{"compound": "unsupported 6-cation-layer Hf0.5Zr0.5O2 (101) slab cleaved from the tetragonal P42/nmc phase", "system": "indexed on a 3.6 × 3.6 × 5.2 Å cell, Hf and Zr in alternate planes, bare, doped with 1 N for O and 1 F for O per 45 Å² cell, dopants in the second cation layer", "method": "r2SCAN on r2SCAN+rVV10 geometries", "remark": "not checked against measurements; the doped film is only metastable", "solution energy of nitrogen for host + HF + NH3 → N-doped host + H2O [eV per N]": 1.432, "doping-induced change in the vacuum level difference (dopant-side surface minus opposite surface) [eV]": -0.82}
{"compound": "a free-standing (-111) film of 6 cation layers cut from monoclinic (P21/c) ZrO2", "system": "bare, doped with 1 N for O and 1 F for O per 44 Å² cell, dopants in the second cation layer", "method": "r2SCAN+rVV10", "remark": "not checked against measurements", "solution energy of nitrogen for host + HF + NH3 → N-doped host + H2O [eV per N]": 1.556, "doping-induced change in the vacuum level difference (dopant-side surface minus opposite surface) [eV]": 0.08}
{"compound": "a free-standing (111) film of 6 cation layers cut from polar orthorhombic (Pca21) HfO2", "system": "polar axis c, with 1 × (OH⁻ added on the positive face and H⁺ added on the negative face), doped with 2 N for O and 1 O vacancy per 45 Å² cell, dopants in the outermost cation layer at the polarization's negative face", "method": "PBEsol on r2SCAN+rVV10 geometries", "remark": "not checked against measurements; includes a lasting rearrangement of the host", "energy of solution of nitrogen from NH3, releasing H2O [eV per N]": 2.254}